DFT results

At the DFT (r2SCAN) level, Mg2TiSiO6 (R3, rhombohedral) shows a magnetic moment of 0.00 μB/atom.
According to DFT (r2SCAN), ZnIn2SnN4 (Pmn21) has a magnetic moment of 0.00 μB/atom.
At the DFT (r2SCAN) level, CaMg4Sn2Ge (P4/mmm, tetragonal) shows a magnetic moment of 0.00 μB/atom.
According to r2SCAN+rVV10, Pb2BiCl (R-3m, rhombohedral) has a magnetic moment of 0.00 μB/atom.
According to r2SCAN+rVV10, MoO(SeO3)2 (P1, triclinic) has a magnetic moment of 0.00 μB/atom.
According to DFT (r2SCAN), La2Zn6Ge3 (P-62m, hexagonal) has a magnetic moment of 0.00 μB/atom.
At the r2SCAN+D4 level, Nb2NClF6 (Pma2, orthorhombic) shows a magnetic moment of 0.00 μB/atom.
According to DFT (r2SCAN), Hf2SnN MAX phase (P63/mmc) has a magnetic moment of 0.00 μB/atom.
At the DFT (r2SCAN) level, β-NaFeO2-type lithium gallium selenide shows a magnetic moment of 0.00 μB/atom.
According to DFT (r2SCAN), LiCdGa (P63/mmc) has a magnetic moment of 0.00 μB/atom.
At the DFT (LDA) level, tungsten trioxide (R3c, rhombohedral) shows a magnetic moment of 0.00 μB/atom.
At the DFT (r2SCAN) level, LiCaAl (Pnma, orthorhombic) shows a magnetic moment of 0.00 μB/atom.
According to DFT (r2SCAN), Cu3In2Ga (P6/mmm, hexagonal) has a magnetic moment of 0.00 μB/atom.
At the r2SCAN+rVV10 level, Sr2Sb2O2S3 (C2/c, monoclinic) shows a magnetic moment of 0.00 μB/atom.
At the DFT (r2SCAN) level, NiSiP (P213, cubic) shows a magnetic moment of 0.00 μB/atom.
At the hybrid DFT (HSE06) level, chalcopyrite InAlAs2 shows a magnetic moment of 0.00 μB/atom.